DFT results

Compound, Symmetry, Functional, Formation enthalpy [eV/atom]
Sc₂GeSe₄, No. 12, r2SCAN+rVV10, -1.41
Ba₄GaSn₃, No. 25, r2SCAN+rVV10, -0.77